HSE06 without dispersion (on r²SCAN+rVV10's structures) gives K2Sc9Te10 [P-3m1] (scheme: MBD-FI, parts: layers) an exfoliation energy E<sub>exf</sub> at the HSE06 level with no vdW term of 30.4 meV/Å².
HSE06 without dispersion (on r²SCAN+rVV10's structures) predicts that 1T-VS2 [P-3m1] (scheme: MBD-FI, parts: layers) has an exfoliation energy E<sub>exf</sub> at the HSE06 level with no vdW term of -4.4 meV/Å².
HSE06 without dispersion (on r²SCAN+rVV10's structures) gives trigonal In<sub>10</sub>Ga<sub>4</sub>Se<sub>21</sub> [No. 159] (scheme: MBD-FI, parts: layers) an exfoliation energy E<sub>exf</sub> at the HSE06 level with no vdW term of 1.2 meV/Å².
HSE06 without dispersion (on r²SCAN+rVV10's structures) gives Sn2O3 [R-3] (scheme: MBD-FI, parts: layers) an exfoliation energy E<sub>exf</sub> at the HSE06 level with no vdW term of -1.3 meV/Å².
HSE06 without dispersion (on r²SCAN+U+rVV10's structures) gives MnH4P2O6 [C2/c] (scheme: MBD-FI, parts: layers) an exfoliation energy E<sub>exf</sub> at the HSE06 level with no vdW term of -3.1 meV/Å².
HSE06 without dispersion (on r²SCAN+rVV10's structures) gives monoclinic Si<sub>4</sub>B<sub>2</sub>O<sub>11</sub> [No. 12] (scheme: MBD-FI, parts: layers) an exfoliation energy E<sub>exf</sub> at the HSE06 level with no vdW term of -1.4 meV/Å².
HSE06 without dispersion (on r²SCAN+D4's structures) predicts that BiCu2SbS4 [Pmn21] (scheme: MBD-FI, parts: layers) has an exfoliation energy E<sub>exf</sub> at the HSE06 level with no vdW term of 31.8 meV/Å².
HSE06 without dispersion (on r²SCAN+U+rVV10's structures) gives triclinic Fe<sub>3</sub>Si<sub>4</sub>O<sub>10</sub>(OH)<sub>2</sub> [No. 1] (scheme: MBD-FI, parts: layers) an exfoliation energy E<sub>exf</sub> at the HSE06 level with no vdW term of -2.8 meV/Å².
HSE06 without dispersion (on r²SCAN+rVV10's structures) predicts that trigonal InGaS<sub>3</sub> [No. 158] (scheme: MBD-FI, parts: layers) has an exfoliation energy E<sub>exf</sub> at the HSE06 level with no vdW term of 2.0 meV/Å².
HSE06 without dispersion (on r²SCAN+rVV10's structures) gives triclinic Pd<sub>19</sub>Ga<sub>2</sub>Te<sub>30</sub>Br<sub>6</sub> [No. 2] (scheme: MBD-FI, parts: layers) an exfoliation energy E<sub>exf</sub> at the HSE06 level with no vdW term of -1.5 meV/Å².
HSE06 without dispersion (on r²SCAN+rVV10's structures) predicts that rhombohedral BeSnF<sub>4</sub> [No. 146] (scheme: MBD-FI, parts: layers) has an exfoliation energy E<sub>exf</sub> at the HSE06 level with no vdW term of 60.5 meV/Å².
HSE06 without dispersion (on r²SCAN+rVV10's structures) gives monoclinic NaSbO<sub>2</sub>(OH)<sub>2</sub> [No. 12] (scheme: MBD-FI, parts: layers) an exfoliation energy E<sub>exf</sub> at the HSE06 level with no vdW term of 30.2 meV/Å².
HSE06 without dispersion (on r²SCAN+D4's structures) gives monoclinic ZrBi<sub>3</sub> [No. 11] (scheme: MBD-FI, parts: layers) an exfoliation energy E<sub>exf</sub> at the HSE06 level with no vdW term of 12.5 meV/Å².
HSE06 without dispersion (on r²SCAN+rVV10's structures) gives 1T-SiTe2 [P-3m1] (scheme: MBD-FI, parts: layers) an exfoliation energy E<sub>exf</sub> at the HSE06 level with no vdW term of -0.1 meV/Å².
HSE06 without dispersion (on r²SCAN+rVV10's structures) predicts that LiSbSeS [Pnma] (scheme: MBD-FI, parts: layers) has an exfoliation energy E<sub>exf</sub> at the HSE06 level with no vdW term of 25.1 meV/Å².
HSE06 without dispersion (on r²SCAN+U+rVV10's structures) predicts that CoTeO3 [R-3] (scheme: MBD-FI, parts: layers) has an exfoliation energy E<sub>exf</sub> at the HSE06 level with no vdW term of -3.8 meV/Å².
HSE06 without dispersion (on r²SCAN+rVV10's structures) gives monoclinic sodium tellurate dihydrate [No. 12] (scheme: MBD-FI, parts: layers) an exfoliation energy E<sub>exf</sub> at the HSE06 level with no vdW term of 30.6 meV/Å².
HSE06 without dispersion (on r²SCAN+rVV10's structures) gives rhombohedral WSi<sub>2</sub>N<sub>4</sub> [No. 160] (scheme: MBD-FI, parts: layers) an exfoliation energy E<sub>exf</sub> at the HSE06 level with no vdW term of -4.1 meV/Å².
the tool for HSE06 with many-body dispersion gives trigonal GeNF [No. 164] (scheme: MBD-FI, parts: layers) an exfoliation energy E<sub>exf</sub> at the HSE06 level with no vdW term of -0.6 meV/Å².
HSE06 without dispersion (on r²SCAN+U+rVV10's structures) gives triclinic Mn<sub>3</sub>(SeO<sub>3</sub>)<sub>4</sub> [No. 2] (scheme: MBD-FI, parts: layers) an exfoliation energy E<sub>exf</sub> at the HSE06 level with no vdW term of 1.8 meV/Å².
HSE06 without dispersion (on r²SCAN+D4's structures) predicts that monoclinic Ti<sub>2</sub>Nb<sub>4</sub>N<sub>3</sub>Cl<sub>5</sub>F [No. 8] (scheme: MBD-FI, parts: layers) has an exfoliation energy E<sub>exf</sub> at the HSE06 level with no vdW term of -2.0 meV/Å².
HSE06 without dispersion (on r²SCAN+rVV10's structures) gives orthorhombic PdS2 [Pbca] (scheme: MBD-FI, parts: layers) an exfoliation energy E<sub>exf</sub> at the HSE06 level with no vdW term of -2.3 meV/Å².
HSE06 without dispersion (on r²SCAN+U+rVV10's structures) gives brucite-type nickel hydroxide (scheme: MBD-FI, parts: layers) an exfoliation energy E<sub>exf</sub> at the HSE06 level with no vdW term of 9.1 meV/Å².